hexagonal Ga₂LaPt₃ (P6/mmm) ((0001) biaxial strain, ε = +3%) was studied in DFT-r2SCAN, where its theoretical band gap equals 0.00 eV.
Within DFT-PBEsol, face-centered cubic barium metal is found to have a ρ of 3.878 g/cm³, an average distance from each atom to its closest neighbor of 4.365 angstrom, a unit-cell parameter a of 6.173 angstrom and a smallest separation between any barium atom and another atom of 4.365 angstrom. When Ba (Im-3m) is measured, the density is 3.6 g/cm³ (298 K, from structural data).
ThB6 (Pm-3m) (-0.8% biaxial strain in the (001) plane) was studied in DFT-r2SCAN, where its ρ equals 7.217 g/cm³, its average distance from each atom to its closest neighbor equals 1.812 angstrom, its min. B–1NN distance equals 1.610 angstrom, its longest center-to-vertex distance in the B coordination polyhedron equals 1.752 angstrom and its relative change in the (001) interplanar spacing equals 0.117 %. Measurements on unstrained ThB6 (Pm-3m) find a density of 6.99 g/cm³ (298 K).
Within PBE+D3(BJ), trigonal ordered Mg₀.₅Cd₀.₅Te (P3m1) is found to have a theoretical min. direct gap of 1.541 eV.
Within rev-vdW-DF2, trigonal ReS₈SnW₂ (P3m1) is found to have an electronic DOS in a window of about ±0.4 eV centered on the Fermi energy of 0.258 states/eV per atom.
Within SevenNet-0 (machine-learned potential), monoclinic ordered GeS₁.₂₅Se₀.₇₅ (Cm) is found to have a bulk modulus K of 37 GPa.
rhombohedral ordered Ta₀.₅Nb₀.₅Si (R3̄m) was studied in DFT-PBE (remark: doubtful: it includes the strain energy of another functional's geometry), where its formation enthalpy equals -0.13 eV/atom.
Within vdW-DF, monoclinic Al₃O₆Y (Cm) (lattice fixed to that of ScAl₃O₆) (remark: doubtful) is found to have a direction-averaged hole mass m_h (harmonic mean) of 1.354 m0.
Within MACE-MPA-0 (machine-learned potential), Pb2CGe (P3m1) is found to have a formation enthalpy of 0.94 eV/atom.
rhombohedral Co₃In₂Te₂ (R3̄m) was studied in DFT-PBEsol, where its mean atomic volume equals 18.2 A^3/atom.
Within Stillinger-Weber (force field), trigonal CdHgSTe (P3m1) is found to have a c44 of 19.69 GPa, a VRH Poisson's ratio of 0.322, a v_L (polycrystal) of 3.416 km/s, a shear sound speed (polycrystalline) of 1.751 km/s and an elastic Debye temperature θ_D of 189.8 K.
Within DFT (LDA), cubic germanium monotelluride (Fm3̄m) (remark: doubtful: the gap is so narrow that the bands may be crossed or inverted) is found to have a theoretical band gap of 0.09 eV. As measured, GeTe (amorphous) has an optical gap of 0.5 eV (300 K, photon energy where absorption coefficient is 100 cm-1, optical absorption).